Simulation summary

Within HSE06, Hg4S3Se (space group No. 139) is found to have a ΔHf of -0.03 eV per atom.
MgPd2Zn3 (space group No. 191) was studied in PET-OMat-S (machine-learned potential), where its ΔHf equals -0.44 eV per atom.
Within PBEsol, ScHf3Nb2 (space group No. 189) is found to have a ΔHf of 0.14 eV per atom.
Within PBEsol, Ti6BP2 (space group No. 189) is found to have a ΔHf of -1.02 eV per atom.
Within WC, Sr3In2O6 (space group No. 139) (remark: doubtful: it includes the strain energy of another functional's geometry) is found to have a ΔHf of -2.34 eV per atom.
Within PBEsol, ScZn2 (space group P-62m) is found to have a ΔHf of -0.37 eV per atom.
BaAg2F8 (space group No. 97) was studied in r2SCAN, where its ΔHf equals -2.05 eV per atom.
Within MACE-MPA-0 (machine-learned potential), Ba3HfZr2O9 (space group P-3m1) is found to have a ΔHf of -3.43 eV per atom.
Within OFR2, Y2TeSe (space group No. 99) is found to have a ΔHf of -1.64 eV per atom.
Within MS1, Zr2TiAu (space group P4/mmm) is found to have a ΔHf of -0.36 eV per atom.
Cu2CdSnS2Se2 (space group No. 5) was studied in r2SCAN, where its ΔHf equals -0.50 eV per atom.
Within vdW-DF-C09, LaLiOSe (space group No. 129) is found to have a ΔHf of -2.61 eV per atom.
Within r2SCAN, Fr2PBr5 (space group No. 107) is found to have a ΔHf of -1.31 eV per atom.
Within SevenNet-l3i5 (machine-learned potential), HfTi2O6 (space group No. 5) is found to have a ΔHf of -3.15 eV per atom.
W2IrRh5 (space group Amm2) was studied in HSE06, where its ΔHf equals -0.37 eV per atom.
Ag3SbTe4 (space group I-42m) was studied in MACE-MPA-0 (machine-learned potential), where its ΔHf equals -0.07 eV per atom.
Within HSE06, LaPdSi (space group No. 187) is found to have a ΔHf of -1.04 eV per atom.
HPbOI (space group No. 12) was studied in rVV10, where its ΔHf equals -1.14 eV per atom.
TiMo2NbC2 (space group No. 6) was studied in TM (remark: doubtful: it includes the strain energy of another functional's geometry), where its ΔHf equals -0.46 eV per atom.
Within optB88-vdW, Mg4HgZnTe6 (space group No. 156) (remark: doubtful: it includes the strain energy of another functional's geometry) is found to have a ΔHf of -0.70 eV per atom.
Hg3NI3 (space group No. 6) was studied in PET-OMAD-S (machine-learned potential), where its ΔHf equals 0.01 eV per atom.
Ti2TaAl5 (space group No. 47) was studied in PBEsol, where its ΔHf equals -0.38 eV per atom.
SrCO3 (space group No. 44) was studied in MACE-MPA-0 (machine-learned potential), where its ΔHf equals -2.43 eV per atom. In experiments on SrCO3 (strontianite, Pnma), the formation enthalpy is -1218 kJ/mol (298 K).
Within PET-OMAD-S (machine-learned potential), MgSi2 (space group R-3m) is found to have a ΔHf of -0.03 eV per atom.